First-principles data

TiN(001)/P4mm-KNbO3(001)/TiN(001) capacitor under short-circuit boundary conditions, 17 cation planes thick, ending in NbO2, rock-salt TiN strained to fit the film, abrupt single-domain model, planes counted from the interface that the polarization points away from by r2SCAN+rVV10 (remark: not checked against measurements; the electrode is strained by up to 6.0%) -> average cation charge from Bader analysis in cation layer 13 2.84 e, average cation charge from Bader analysis in cation layer 14 0.83 e, average cation charge from Bader analysis in cation layer 15 2.82 e, average cation charge from Bader analysis in cation layer 16 0.83 e, average cation charge from Bader analysis in cation layer 17 2.44 e
tetragonal P4mm BaTiO3(001) ferroelectric capacitor with Al(001) electrodes under short-circuit boundary conditions, 17 cation planes thick, ending in BaO, fcc Al strained to fit the film, abrupt single-domain model, planes counted from the interface that the polarization points away from by r2SCAN+rVV10 (remark: not checked against measurements; an electrode reconstructed) -> average cation charge from Bader analysis in cation layer 13 1.56 e, average cation charge from Bader analysis in cation layer 14 2.25 e, average cation charge from Bader analysis in cation layer 15 1.56 e, average cation charge from Bader analysis in cation layer 16 2.22 e, average cation charge from Bader analysis in cation layer 17 1.48 e
a shorted capacitor of tetragonal (P4mm) PbTiO3 (001) between RuO2-ended SrRuO3(001) electrodes, 21 cation planes thick, ending in PbO, cubic perovskite SrRuO3 strained to fit the film, abrupt single-domain model, planes counted from the interface that the polarization points away from by r2SCAN+rVV10 (remark: not checked against measurements) -> average cation charge from Bader analysis in cation layer 13 1.43 e, average cation charge from Bader analysis in cation layer 14 2.30 e, average cation charge from Bader analysis in cation layer 15 1.43 e, average cation charge from Bader analysis in cation layer 16 2.30 e, average cation charge from Bader analysis in cation layer 17 1.43 e, average cation charge from Bader analysis in cation layer 18 2.30 e
short-circuited thin-film capacitor of (001)-oriented P4mm BaTiO3 contacted by the RuO2 planes of two SrRuO3(001) electrodes, 17 cation planes thick, ending in BaO, cubic perovskite SrRuO3 strained to fit the film, abrupt single-domain model, with Ca in place of all the outermost cations at its top interface, polarized away from the top interface, planes counted from the interface that the polarization points away from by r2SCAN+rVV10 (remark: not checked against measurements) -> average cation charge from Bader analysis in cation layer 13 1.56 e, average cation charge from Bader analysis in cation layer 14 2.30 e, average cation charge from Bader analysis in cation layer 15 1.56 e, average cation charge from Bader analysis in cation layer 16 2.29 e, average cation charge from Bader analysis in cation layer 17 1.56 e
short-circuited thin-film capacitor of (001)-oriented P4mm KNbO3 contacted by the NiO2 planes of two LaNiO3(001) electrodes, 17 cation planes thick, ending in KO, cubic perovskite LaNiO3 strained to fit the film, abrupt single-domain model, planes counted from the interface that the polarization points away from by r2SCAN+rVV10 (remark: not checked against measurements) -> average cation charge from Bader analysis in cation layer 13 0.83 e, average cation charge from Bader analysis in cation layer 14 2.86 e, average cation charge from Bader analysis in cation layer 15 0.83 e, average cation charge from Bader analysis in cation layer 16 2.85 e, average cation charge from Bader analysis in cation layer 17 0.83 e
short-circuited thin-film capacitor of (001)-oriented P4mm PbZr0.5Ti0.5O3 contacted by the MoO2 planes of two SrMoO3(001) electrodes, 17 cation planes thick, ending in PbO, ordered alloy, cubic perovskite SrMoO3 strained to fit the film, abrupt single-domain model, planes counted from the interface that the polarization points away from by r2SCAN+rVV10 (remark: not checked against measurements) -> average cation charge from Bader analysis in cation layer 13 1.40 e, average cation charge from Bader analysis in cation layer 14 2.45 e, average cation charge from Bader analysis in cation layer 15 1.39 e, average cation charge from Bader analysis in cation layer 16 2.43 e, average cation charge from Bader analysis in cation layer 17 1.37 e
tetragonal P4mm BaTiO3(001) slab between two Ru-terminated RuAl(001) contacts held at the same potential, 16 cation planes thick, ending in TiO2 below and BaO above, CsCl-type RuAl strained to fit the film, abrupt single-domain model, polarized toward the top interface, planes counted from the interface that the polarization points away from by r2SCAN+rVV10 (remark: not checked against measurements; the electrode is strained by up to 5.9%) -> average cation charge from Bader analysis in cation layer 13 2.30 e, average cation charge from Bader analysis in cation layer 14 1.56 e, average cation charge from Bader analysis in cation layer 15 2.27 e, average cation charge from Bader analysis in cation layer 16 1.42 e
a shorted capacitor of tetragonal (P4mm) BaTiO3 (001) between Pd(001) electrodes, 17 cation planes thick, ending in BaO, fcc Pd strained to fit the film, abrupt single-domain model, planes counted from the interface that the polarization points away from by r2SCAN+rVV10 (remark: not checked against measurements) -> average cation charge from Bader analysis in cation layer 13 1.56 e, average cation charge from Bader analysis in cation layer 14 2.29 e, average cation charge from Bader analysis in cation layer 15 1.56 e, average cation charge from Bader analysis in cation layer 16 2.27 e, average cation charge from Bader analysis in cation layer 17 1.51 e
short-circuited CoSi2(001)/Hf0.5Zr0.5O2(001)/CoSi2(001) capacitor with a ferroelectric Pca2_1 film and Si-terminated electrodes, 16 cation planes thick, ordered alloy, fluorite-type CoSi2 strained to fit the film, abrupt single-domain model, polarization counted from cubic fluorite, planes counted from the interface that the polarization points away from by r2SCAN+rVV10 (remark: not checked against measurements; the electrode is strained by up to 5.1%) -> average cation charge from Bader analysis in cation layer 13 2.67 e, average cation charge from Bader analysis in cation layer 14 2.67 e, average cation charge from Bader analysis in cation layer 15 2.66 e, average cation charge from Bader analysis in cation layer 16 2.30 e
short-circuited thin-film capacitor of (001)-oriented P4mm PbZr0.5Ti0.5O3 contacted by the SrO planes of two SrRuO3(001) electrodes, 17 cation planes thick, ending in (Zr,Ti)O2, ordered alloy, cubic perovskite SrRuO3 strained to fit the film, abrupt single-domain model, planes counted from the interface that the polarization points away from by r2SCAN+rVV10 (remark: not checked against measurements) -> average cation charge from Bader analysis in cation layer 13 2.47 e, average cation charge from Bader analysis in cation layer 14 1.41 e, average cation charge from Bader analysis in cation layer 15 2.47 e, average cation charge from Bader analysis in cation layer 16 1.40 e, average cation charge from Bader analysis in cation layer 17 2.44 e
tetragonal P4mm PbTiO3(001) ferroelectric capacitor with V(001) electrodes under short-circuit boundary conditions, 17 cation planes thick, ending in PbO, bcc V strained to fit the film, abrupt single-domain model, planes counted from the interface that the polarization points away from by r2SCAN+rVV10 (remark: not checked against measurements; the electrode is strained by up to 7.9%) -> average cation charge from Bader analysis in cation layer 13 1.42 e, average cation charge from Bader analysis in cation layer 14 2.28 e, average cation charge from Bader analysis in cation layer 15 1.42 e, average cation charge from Bader analysis in cation layer 16 2.24 e, average cation charge from Bader analysis in cation layer 17 0.51 e
tetragonal P4mm PbTiO3(001) ferroelectric capacitor with Pt(001) electrodes under short-circuit boundary conditions, 17 cation planes thick, ending in TiO2, at -3% biaxial strain, fcc Pt strained to fit the film, abrupt single-domain model, planes counted from the interface that the polarization points away from by r2SCAN+rVV10 (remark: not checked against measurements) -> average cation charge from Bader analysis in cation layer 13 2.26 e, average cation charge from Bader analysis in cation layer 14 1.42 e, average cation charge from Bader analysis in cation layer 15 2.26 e, average cation charge from Bader analysis in cation layer 16 1.44 e, average cation charge from Bader analysis in cation layer 17 2.12 e
tetragonal P4mm BaTiO3(001) slab between two Rh-terminated RhAl(001) contacts held at the same potential, 16 cation planes thick, ending in TiO2 below and BaO above, CsCl-type RhAl strained to fit the film, abrupt single-domain model, polarized toward the top interface, reached by spontaneous reversal from the opposite polarity, planes counted from the interface that the polarization points away from by r2SCAN+rVV10 (remark: not checked against measurements; the electrode is strained by up to 5.7%) -> average cation charge from Bader analysis in cation layer 13 2.28 e, average cation charge from Bader analysis in cation layer 14 1.56 e, average cation charge from Bader analysis in cation layer 15 2.27 e, average cation charge from Bader analysis in cation layer 16 1.51 e
short-circuited thin-film capacitor of (001)-oriented P4mm BaTiO3 contacted by the VO2 planes of two SrVO3(001) electrodes, 17 cation planes thick, ending in BaO, cubic perovskite SrVO3 strained to fit the film, abrupt single-domain model, planes counted from the interface that the polarization points away from by r2SCAN+rVV10 (remark: not checked against measurements) -> average cation charge from Bader analysis in cation layer 13 1.56 e, average cation charge from Bader analysis in cation layer 14 2.30 e, average cation charge from Bader analysis in cation layer 15 1.56 e, average cation charge from Bader analysis in cation layer 16 2.28 e, average cation charge from Bader analysis in cation layer 17 1.56 e
tetragonal P4mm PbTiO3(001) ferroelectric capacitor with Rh(001) electrodes under short-circuit boundary conditions, 17 cation planes thick, ending in PbO, fcc Rh strained to fit the film, abrupt single-domain model, planes counted from the interface that the polarization points away from by r2SCAN+rVV10 (remark: not checked against measurements) -> average cation charge from Bader analysis in cation layer 13 1.43 e, average cation charge from Bader analysis in cation layer 14 2.29 e, average cation charge from Bader analysis in cation layer 15 1.43 e, average cation charge from Bader analysis in cation layer 16 2.28 e, average cation charge from Bader analysis in cation layer 17 1.06 e
a shorted capacitor of tetragonal (P4mm) PbZr0.5Ti0.5O3 (001) between Ag(001) electrodes, 17 cation planes thick, ending in (Zr,Ti)O2, ordered alloy, fcc Ag strained to fit the film, abrupt single-domain model, planes counted from the interface that the polarization points away from by r2SCAN+rVV10 (remark: not checked against measurements) -> average cation charge from Bader analysis in cation layer 13 2.46 e, average cation charge from Bader analysis in cation layer 14 1.40 e, average cation charge from Bader analysis in cation layer 15 2.46 e, average cation charge from Bader analysis in cation layer 16 1.40 e, average cation charge from Bader analysis in cation layer 17 2.29 e